At the LDA level, BaMgTiSe4 (#125) (remark: doubtful: it includes the strain energy of another functional's geometry) shows a ΔEf of -1.35 eV/atom.

According to vdW-DF2, NbSn2 (#140) has a ΔEf of 0.12 eV/atom.

According to OFR2, HfWPtS6 (#156) (remark: doubtful: it includes the strain energy of another functional's geometry) has a ΔEf of -0.89 eV/atom.

According to LDA, Ta4Ru3Al (#123) has a ΔEf of -0.23 eV/atom.

At the RPA@r²SCAN level, Hf3ZrCN3 (#71) shows a ΔEf of -1.65 eV/atom.

At the r²SCAN level, Ga3AlNP3 (#25) shows a ΔEf of -0.44 eV/atom.

According to RPA@r²SCAN, Cu3As (Pm-3m) has a ΔEf of 0.39 eV/atom. Experimentally, Cu3As (phase not stated) has a formation enthalpy of -2.8 kcal/mol (298 K).

According to r²SCAN, NaGaS2 (#140) has a ΔEf of -1.08 eV/atom.

At the HSE06 level, Zr4Si3Ge5 (#8) shows a ΔEf of -0.67 eV/atom.

According to PET-OMAD-S (machine-learned potential), Ir2Cu5 (C2/m) has a ΔEf of 0.13 eV/atom.

At the HSE06 level, HfRu4Pt (#216) shows a ΔEf of 0.00 eV/atom.

At the RPA@r²SCAN level, beryllium oxide (BeO) (#136) shows a ΔEf of -3.05 eV/atom. In the lab, BeO (P63mc) shows a formation enthalpy of -609.4 kJ/mol (298 K).

At the revTPSS level, Mo2RuNi (#65) shows a ΔEf of 0.03 eV/atom.

According to HSE06, TiHfS3Se (P3m1) (remark: doubtful: it includes the strain energy of another functional's geometry) has a ΔEf of -1.55 eV/atom.

At the PBEsol level, L10 VIr shows a ΔEf of -0.51 eV/atom.

According to PBEsol, CuGa2Te4 (#111) has a ΔEf of -0.19 eV/atom.

According to PBEsol, MgZr4Cu (P4/mmm) has a ΔEf of -0.07 eV/atom.

According to SG4, LaInSb2Te6 (#44) has a ΔEf of -0.35 eV/atom.

According to r²SCAN+D3(BJ), TaNbO2I6 (#8) has a ΔEf of -1.44 eV/atom.

According to LDA, Ta4ZnPd5 (#65) (remark: doubtful: it includes the strain energy of another functional's geometry) has a ΔEf of -0.25 eV/atom.

At the PBEsol level, Cs2K2ZnBiP (#160) shows a ΔEf of -0.35 eV/atom.

At the r²SCAN-L level, PtMn3B2 (#42) (remark: doubtful: it includes the strain energy of another functional's geometry) shows a ΔEf of -0.18 eV/atom.

According to LDA, YIn2GaN4 (#6) (remark: doubtful: it includes the strain energy of another functional's geometry) has a ΔEf of -0.71 eV/atom.

According to r²SCAN, BaMgTe2 (#160) has a ΔEf of -1.45 eV/atom.

At the r²SCAN+D3(BJ)-ATM level, Li2NbSbO6 (#148) shows a ΔEf of -2.34 eV/atom.

According to SevenNet-0 (machine-learned potential), InCu2Bi (#59) has a ΔEf of 0.06 eV/atom.

According to PBEsol, HfLu2Au (#123) has a ΔEf of -0.37 eV/atom.

According to rVV10, SnMoS2Se2 (#187) has a ΔEf of -0.37 eV/atom.

At the r²SCAN level, VTaNbIr (#216) shows a ΔEf of -0.40 eV/atom.

At the r²SCAN+D3(BJ) level, Ti2MoS4Se2 (#187) shows a ΔEf of -1.19 eV/atom.

At the r²SCAN level, MgZn4Se2Te3 (#160) shows a ΔEf of -0.77 eV/atom.

According to PBEsol, TaMoSi4C6 (#156) has a ΔEf of 0.06 eV/atom.